Pd₂V₃ (space group I4/mmm, No. 139)
functional: HSE06 hybrid DFT
density of states within about 0.4 eV of the Fermi level: 0.610 states/eV per atom

Tl2VCl3F3 (space group Fmm2)
functional: HSE06 hybrid DFT
net magnetic moment: 0.11 μB/atom

TiSi₃C₄ (space group P3m1, No. 156), P-on-C substitution (PC) (site 4 of 8), 12.5% P-doped
functional: r2SCAN meta-GGA
remark: doubtful
net spin moment of the cell: 0.253 μB
largest spin moment on one atom: 0.092 μB

MnIn2SnO6 (space group R-3)
functional: BEEF-vdW
remark: not the ground state
density of states within about 0.4 eV of the Fermi level: 0.155 states/eV per atom
spin polarisation near the Fermi level: 95.82 %
largest spin moment on one atom: 4.481 μB